LAK on r2SCAN geometries predicts that an O atom (bonded to 4 Zn; 3.72 Å from the defect) at an O vacancy holding one H (charge -1; as H on metal; the missing O was bonded to 1 Ga and 3 Zn; nearest metals Ga at 1.7 Å, Zn at 1.8 Å, Zn at 2.3 Å, Zn at 2.6 Å and Zn at 3.1 Å) in amorphous Ga-Zn oxide (Ga:Zn = 1:5) (remark: such values missed their lab check; a learned potential made the glass; it may ionize in a larger cell; metals trap two of the electrons, and in HSE06 such forms are almost never as stable as charge +1) has a quadrupole coupling C_Q of ¹⁷O of 3.39 MHz.
LAK on r2SCAN geometries predicts that an O atom (bonded to 1 In and 3 Zn; 2.97 Å from the defect) at an O vacancy with one H 2.6 Å away (charge -1; as H on metal; the missing O was bonded to 2 In and 2 Zn; the metals nearest to the vacant site are In at 1.6 Å, In at 1.9 Å, Zn at 2.6 Å, Zn at 2.7 Å and Zn at 2.9 Å) in a-InGaZnO (In:Ga:Zn = 5:1:6) (remark: such values missed their lab check; a learned potential made the glass; it may ionize in a larger cell; metals trap two of the electrons, and in HSE06 such forms are almost never as stable as charge +1) has a quadrupole coupling C_Q of ¹⁷O of -1.49 MHz.